First-principles data

hydrolysis of the Sn–N bond by liquid water in the Sn(OH)3-NHSn(OH)3 cluster model of an oxidized tin nitride surface (3 further explicit waters, in pure water, hydrolysis) was studied in ωB97M-V/SMD//B3LYP-D4 (remark: this method missed its lab check; the metal has fewer neighbors than in many solids, so may react far more easily than its film; the metal may hold too few waters; ωB97M-V's barriers on metals are below measured ones; forms with a further bridge, which can be much lower, were left out), where its effective activation Gibbs energy at 25 °C (maximum rise above the lowest preceding minimum, reactants included) equals 50.7 kJ/mol and its decadic logarithm of the Eyring–Polanyi rate per bond in s⁻¹ at 25 °C in neat water equals 3.9.
the aqueous cleavage of the Al-N bond of Al(OH)2(H2O)-NHAl(OH)2(H2O) (a cluster model of AlN) by H2O2 (keeping its O-O bond) (3 further explicit waters, etchant at 1 mol/L, a path on which the metal first binds the new group) was studied in ωB97M-V/C-PCM//B3LYP-D4 (remark: this method missed its lab check; the metal has fewer neighbors than in many solids, so may react far more easily than its film; the metal may hold too few waters; ωB97M-V's barriers on metals are below measured ones; forms with a further bridge, which can be much lower, were left out), where its effective activation Gibbs energy at 25 °C (maximum rise above the lowest preceding minimum, reactants included) equals 40.9 kJ/mol and its log10 of the per-bond transition state theory rate in s⁻¹ at 25 °C in 1 M etchant equals 5.6.
Within LC-ωPBE-D3(BJ)/SMD//B3LYP-D4, the aqueous cleavage of the Si-Si bond of Si(BH3⁻)(SiH3)(OH)-SiH3 (a cluster model of silicon with boron) by HF (3 further explicit waters, etchant at 1 mol/L, an alternative to the lowest path found, associative path) (remark: this method missed its lab check) is found to have an effective activation Gibbs energy at 25 °C (maximum rise above the lowest preceding minimum, reactants included) of 116.6 kJ/mol.
the aqueous cleavage of the Si-F bond of Si(SiH3)3-F (a cluster model of silicon after a halogen's etch) by NH3 (3 further explicit waters, etchant at 1 mol/L, associative path) was studied in ωB97M-V/C-PCM//B3LYP-D4 (remark: this method missed its lab check), where its effective activation Gibbs energy at 25 °C (maximum rise above the lowest preceding minimum, reactants included) equals 80.6 kJ/mol and its log10 of the per-bond transition state theory rate in s⁻¹ at 25 °C in 1 M etchant equals -1.3.
Within ωB97M-V/SMD//B3LYP-D4, In-N bond breaking by HF2⁻(aq) in InN modeled as an In(OH)2(H2O)-NHIn(OH)2(H2O) cluster (3 further explicit waters, etchant at 1 mol/L, a path on which the metal first binds the new group) (remark: this method missed its lab check; the metal has fewer neighbors than in many solids, so may react far more easily than its film; the metal may hold too few waters; ωB97M-V's barriers on metals are below measured ones; forms with a further bridge, which can be much lower, were left out) is found to have an effective activation Gibbs energy at 25 °C (maximum rise above the lowest preceding minimum, reactants included) of 74.4 kJ/mol and a log10 of the per-bond transition state theory rate in s⁻¹ at 25 °C in 1 M etchant of -0.2.
Within ωB97M-V/SMD//B3LYP-D4, hydrolytic Si–O bond scission by H3O⁺ in aqueous acid for silicon oxynitride modeled as the Si(NH2)(OH)2-OSiH3 cluster (3 further explicit waters, etchant at 1 mol/L, an alternative to the lowest path found, associative path) (remark: this method missed its lab check) is found to have an effective activation Gibbs energy at 25 °C (maximum rise above the lowest preceding minimum, reactants included) of 36.0 kJ/mol.
the aqueous cleavage of the Si-O bond of Si(OH)3-OH by two HF (3 further explicit waters, etchant at 1 mol/L, its parts already together, an alternative to the lowest path found, associative path) was studied in ωB97M-V/SMD//B3LYP-D4 (remark: this method missed its lab check), where its effective activation Gibbs energy at 25 °C (maximum rise above the lowest preceding minimum, reactants included) equals 60.6 kJ/mol.
the aqueous cleavage of the Si-O bond of Si(OH)3-OAs(OH)2 (a cluster model of arsenic-doped oxide) by HF with H3O⁺ (3 further explicit waters, etchant at 1 mol/L, its parts already together, an alternative to the lowest path found, associative path) was studied in r2SCAN-D4/SMD//B3LYP-D4 (remark: this method missed its lab check), where its effective activation Gibbs energy at 25 °C (maximum rise above the lowest preceding minimum, reactants included) equals 46.4 kJ/mol.
the wet-etch step in which aqueous H3O⁺ hydrolyzes the Si-C bond of a Si(OH)3-CH2SiH3 cluster representing SiC or SiCO (1 further explicit water, etchant at 1 mol/L, dissociative path) was studied in r2SCAN-D4/SMD//B3LYP-D4 (remark: this method missed its lab check; with so few waters the separated reactants lie too high, so the etchant seems too reactive), where its effective activation Gibbs energy at 25 °C (maximum rise above the lowest preceding minimum, reactants included) equals 139.7 kJ/mol and its log10 of the per-bond transition state theory rate in s⁻¹ at 25 °C in 1 M etchant equals -11.7.
Within LC-ωPBE-D3(BJ)/SMD//B3LYP-D4, the aqueous cleavage of the Al-O bond of [AlF2(H2O)3-OH2]⁺ by water (3 further explicit waters, in pure water, water exchange) (remark: this method missed its lab check; ωB97M-V's barriers on metals are below measured ones) is found to have an effective activation Gibbs energy at 25 °C (maximum rise above the lowest preceding minimum, reactants included) of 32.5 kJ/mol and a decadic logarithm of the Eyring–Polanyi rate per bond in s⁻¹ at 25 °C in neat water of 7.1.
Within PBE0-D3(BJ)/SMD//B3LYP-D4, aqueous-phase Si–H scission by OH⁻ in the Si(SiH3)(OH)2-H cluster model of Si (3 further explicit waters, etchant at 1 mol/L, associative path) (remark: this method missed its lab check) is found to have an effective activation Gibbs energy at 25 °C (maximum rise above the lowest preceding minimum, reactants included) of 49.1 kJ/mol and a log10 of the per-bond transition state theory rate in s⁻¹ at 25 °C in 1 M etchant of 4.2.
the aqueous cleavage of the Si-N bond of Si(NH2)3-NHSiF3 (a cluster model of silicon nitride) by water (3 further explicit waters, in pure water, an alternative to the lowest path found, associative path) was studied in LC-ωPBE-D3(BJ)/SMD//B3LYP-D4 (remark: this method missed its lab check; ωB97M-V's Si-N barriers are far below those from measured etch rates), where its effective activation Gibbs energy at 25 °C (maximum rise above the lowest preceding minimum, reactants included) equals 99.9 kJ/mol.
Within LC-ωPBE-D3(BJ)/SMD//B3LYP-D4, the breaking of the Si-O bond in a cluster model of SiO2, Si(OH)F2-OSiH3, on reaction with F⁻ in the aqueous phase (no further explicit waters, etchant at 1 mol/L, associative path) (remark: this method missed its lab check; with so few waters the separated reactants lie too high, so the etchant seems too reactive) is found to have an effective activation Gibbs energy at 25 °C (maximum rise above the lowest preceding minimum, reactants included) of 98.2 kJ/mol and a log10 of the per-bond transition state theory rate in s⁻¹ at 25 °C in 1 M etchant of -4.4.
Si–O bond cleavage in the silicon oxynitride cluster model Si(NH2)(OH)2-OSiH3 by HF2⁻ in aqueous solution (3 further explicit waters, etchant at 1 mol/L, a second alternative to the lowest path found, associative path) was studied in PBE0-D3(BJ)/SMD//B3LYP-D4 (remark: this method missed its lab check), where its effective activation Gibbs energy at 25 °C (maximum rise above the lowest preceding minimum, reactants included) equals 73.5 kJ/mol.
the wet-etch step in which H3PO4 in water breaks the Ta-O bond of the Ta2O5 cluster model TaO(OH)2-OTaO(OH)2 (3 further explicit waters, etchant at 1 mol/L, a path on which the metal first binds the new group) was studied in LC-ωPBE-D3(BJ)/SMD//B3LYP-D4 (remark: this method missed its lab check; the metal has fewer neighbors than in many solids, so may react far more easily than its film; the metal may hold too few waters; ωB97M-V's barriers on metals are below measured ones; forms with a further bridge, which can be much lower, were left out), where its ΔG‡ at 25 °C (maximum rise in G from the reactants or any prior on- or off-path minimum) equals 59.5 kJ/mol and its log10 of the per-bond transition state theory rate in s⁻¹ at 25 °C in 1 M etchant equals 2.4.
the oxidation of the Si–Si bond in the silicon cluster model SiH2(OH)-Si(OH)3 by HO2⁻ in aqueous solution (3 further explicit waters, etchant at 1 mol/L, multistep oxidation) was studied in DLPNO-CCSD(T)/CBS//B3LYP-D4 plus ωB97M-V/SMD solvation (remark: this method missed its lab check), where its effective activation Gibbs energy at 25 °C (maximum rise above the lowest preceding minimum, reactants included) equals 31.3 kJ/mol and its log10 of the per-bond transition state theory rate in s⁻¹ at 25 °C in 1 M etchant equals 7.3.
the aqueous cleavage of the Si-O bond of Si(OH)F2-OSiH3 (a cluster model of SiO2) by acetic acid (3 further explicit waters, etchant at 1 mol/L, associative path) was studied in ωB97M-V/C-PCM//B3LYP-D4 (remark: this method missed its lab check), where its effective activation Gibbs energy at 25 °C (maximum rise above the lowest preceding minimum, reactants included) equals 75.9 kJ/mol and its log10 of the per-bond transition state theory rate in s⁻¹ at 25 °C in 1 M etchant equals -0.5.
Within PBE0-D3(BJ)/SMD//B3LYP-D4, HF2⁻-mediated Si–N bond breaking in the Si(NHSiH3)(NH2)2-NH2 cluster model of silicon nitride in water (3 further explicit waters, etchant at 1 mol/L, an alternative to the lowest path found, associative path) (remark: this method missed its lab check; ωB97M-V's Si-N barriers are far below those from measured etch rates) is found to have an effective activation Gibbs energy at 25 °C (maximum rise above the lowest preceding minimum, reactants included) of 37.3 kJ/mol.
Ge-H bond cleavage in Ge(SiH3)2(OH)-H (SiGe cluster model) by aqueous HF2⁻ (3 further explicit waters, etchant at 1 mol/L, direct path with no adduct) was studied in ωB97M-V/C-PCM//B3LYP-D4 (remark: this method missed its lab check; ωB97M-V's barriers for Ge and SiGe are far above those from measured etch rates), where its effective activation Gibbs energy at 25 °C (maximum rise above the lowest preceding minimum, reactants included) equals 110.7 kJ/mol and its log10 of the per-bond transition state theory rate in s⁻¹ at 25 °C in 1 M etchant equals -6.6.
the wet-etch reaction in which aqueous HF2⁻ breaks the Si-Si bond of silicon modeled as a Si(SiH3)2F-SiH3 cluster (3 further explicit waters, etchant at 1 mol/L, associative path) was studied in ωB97M-V/C-PCM//B3LYP-D4 (remark: this method missed its lab check; B3LYP-D4 and ωB97M-V disagree, so the saddle may be misplaced), where its effective activation Gibbs energy at 25 °C (maximum rise above the lowest preceding minimum, reactants included) equals 76.5 kJ/mol and its log10 of the per-bond transition state theory rate in s⁻¹ at 25 °C in 1 M etchant equals -0.6.
Within PBE0-D3(BJ)/SMD//B3LYP-D4, the aqueous cleavage of the Ga-O bond of Ga(OH)2(H2O)-OGa(OH)2(H2O) (a cluster model of Ga2O3) by HF with H3O⁺ (3 further explicit waters, etchant at 1 mol/L, its parts already together, a path on which the metal first binds the new group) (remark: this method missed its lab check; the metal has fewer neighbors than in many solids, so may react far more easily than its film; the metal may hold too few waters; ωB97M-V's barriers on metals are below measured ones; forms with a further bridge, which can be much lower, were left out) is found to have an effective activation Gibbs energy at 25 °C (maximum rise above the lowest preceding minimum, reactants included) of 46.2 kJ/mol and a decadic logarithm of the Eyring–Polanyi rate per bond in s⁻¹ at 25 °C with the pre-formed etchant complex at 1 mol dm⁻³ of 4.7.
Within ωB97M-V/SMD//B3LYP-D4, the oxidative attack of H2O2 on the Ga–N bond of the GaCl2(H2O)–NH2 cluster model of GaN in water (3 further explicit waters, etchant at 1 mol/L, multistep oxidation) (remark: this method missed its lab check; probably too high, as this functional overestimates saddles with a long O-O bond; the metal has fewer neighbors than in many solids, so may react far more easily than its film; the metal may hold too few waters; ωB97M-V's barriers on metals are below measured ones) is found to have an effective activation Gibbs energy at 25 °C (maximum rise above the lowest preceding minimum, reactants included) of 165.5 kJ/mol and a log10 of the per-bond transition state theory rate in s⁻¹ at 25 °C in 1 M etchant of -16.2.
Within LC-ωPBE-D3(BJ)/SMD//B3LYP-D4, the aqueous cleavage of the Si-As bond of SiH2(OH)-AsH2 (a cluster model of arsenic-doped silicon) by F⁻ (3 further explicit waters, etchant at 1 mol/L, associative path) (remark: this method missed its lab check) is found to have an effective activation Gibbs energy at 25 °C (maximum rise above the lowest preceding minimum, reactants included) of 51.8 kJ/mol and a log10 of the per-bond transition state theory rate in s⁻¹ at 25 °C in 1 M etchant of 3.7.
Ge–O bond cleavage in GeF3-OGe(OH)3 (a cluster model of GeO2) by H2O2 in aqueous solution with the reagent's O–O bond left intact (3 further explicit waters, etchant at 1 mol/L, an alternative to the lowest path found, associative path) was studied in ωB97M-V/SMD//B3LYP-D4 (remark: this method missed its lab check; rough, as a constrained structure stands in for a saddle), where its effective activation Gibbs energy at 25 °C (maximum rise above the lowest preceding minimum, reactants included) equals 46.6 kJ/mol.
the wet-etch step in which H2SO4 in water breaks the Si-O bond of the SiO2 cluster model Si(OSiH3)(OH)2-OSiH3 (3 further explicit waters, etchant at 1 mol/L, its parts already together, associative path) was studied in r2SCAN-D4/SMD//B3LYP-D4 (remark: this method missed its lab check), where its effective activation Gibbs energy at 25 °C (maximum rise above the lowest preceding minimum, reactants included) equals 70.3 kJ/mol and its decadic logarithm of the Eyring–Polanyi rate per bond in s⁻¹ at 25 °C with the pre-formed etchant complex at 1 mol dm⁻³ equals 0.5.
Within ωB97M-V/C-PCM//B3LYP-D4, the wet-etch reaction in which aqueous HF2⁻ breaks the Si-Si bond of silicon modeled as a Si(SiH3)2(OH)-SiH3 cluster (6 further explicit waters, etchant at 1 mol/L, associative path) (remark: this method missed its lab check) is found to have an effective activation Gibbs energy at 25 °C (maximum rise above the lowest preceding minimum, reactants included) of 81.5 kJ/mol and a log10 of the per-bond transition state theory rate in s⁻¹ at 25 °C in 1 M etchant of -1.5.
the wet-etch step in which HF in water breaks the Ga-N bond of the GaN cluster model GaCl2(H2O)-NH2 (3 further explicit waters, etchant at 1 mol/L, a path on which the metal first binds the new group) was studied in ωB97M-V/SMD//B3LYP-D4 (remark: this method missed its lab check; the metal has fewer neighbors than in many solids, so may react far more easily than its film; the metal may hold too few waters; ωB97M-V's barriers on metals are below measured ones), where its effective activation Gibbs energy at 25 °C (maximum rise above the lowest preceding minimum, reactants included) equals 48.0 kJ/mol and its log10 of the per-bond transition state theory rate in s⁻¹ at 25 °C in 1 M etchant equals 4.4.
Within ωB97M-V/SMD//B3LYP-D4, Si–N hydrolysis at Si(NH2)2-NH in cyclic Si(NH2)2NH(SiH2NH) (silicon nitride cluster model, aq, H3PO4-assisted) (3 further explicit waters, etchant at 1 mol/L, associative path) (remark: this method missed its lab check; probably overstates the barrier, as another protonated group would leave first; another path, with a much lower barrier, may be taken instead; ωB97M-V's Si-N barriers are far below those from measured etch rates) is found to have an effective activation Gibbs energy at 25 °C (maximum rise above the lowest preceding minimum, reactants included) of 85.6 kJ/mol and a log10 of the per-bond transition state theory rate in s⁻¹ at 25 °C in 1 M etchant of -2.2.
Within ωB97M-V/SMD//B3LYP-D4, the reaction of liquid water with Si(GeH3)(OH)2-H (a cluster model of SiGe) that breaks the Si-H bond (3 further explicit waters, in pure water, an alternative to the lowest path found, associative path) (remark: this method missed its lab check) is found to have an effective activation Gibbs energy at 25 °C (maximum rise above the lowest preceding minimum, reactants included) of 102.2 kJ/mol.
the aqueous cleavage of the Si-F bond of Si(SiH3)3-F (a cluster model of silicon after a halogen's etch) by water (helped by NH4⁺) (3 further explicit waters, etchant at 1 mol/L, an alternative to the lowest path found, associative path) was studied in LC-ωPBE-D3(BJ)/SMD//B3LYP-D4 (remark: this method missed its lab check), where its effective activation Gibbs energy at 25 °C (maximum rise above the lowest preceding minimum, reactants included) equals 76.4 kJ/mol.
the aqueous cleavage of the Si-O bond of Si(OH)3-OHf(OH)3 (a cluster model of a silicate of Hf) by F⁻ (3 further explicit waters, etchant at 1 mol/L, associative path) was studied in ωB97M-V/SMD//B3LYP-D4 (remark: this method missed its lab check; the metal has fewer neighbors than in many solids, so may react far more easily than its film; the metal may hold too few waters; forms with a further bridge, which can be much lower, were left out), where its effective activation Gibbs energy at 25 °C (maximum rise above the lowest preceding minimum, reactants included) equals 63.2 kJ/mol and its log10 of the per-bond transition state theory rate in s⁻¹ at 25 °C in 1 M etchant equals 1.7.
Within r2SCAN-D4/SMD//B3LYP-D4, the aqueous cleavage of the Ti-N bond of Ti(NH2)3-NHTi(NH2)3 (a cluster model of a nitrogen-rich nitride of Ti) by water (3 further explicit waters, in pure water, hydrolysis) (remark: this method missed its lab check; the metal has fewer neighbors than in many solids, so may react far more easily than its film; the metal may hold too few waters; ωB97M-V's barriers on metals are below measured ones; forms with a further bridge, which can be much lower, were left out) is found to have an effective activation Gibbs energy at 25 °C (maximum rise above the lowest preceding minimum, reactants included) of 30.4 kJ/mol and a decadic logarithm of the Eyring–Polanyi rate per bond in s⁻¹ at 25 °C in neat water of 7.5.